Formula & Space group & Theory & Remark & Highest-frequency Γ mode without LO–TO splitting [cm^-1] \\
\hline
AuGeAs$_{2}$ & C2/m & DFT-PBEsol & without LO-TO splitting & 226 \\